Within HSE06@PBE, the (11-20) surface of MgZnSe2 in P3m1 (8.2 Å film) is found to have an ionization potential of 6.7 eV.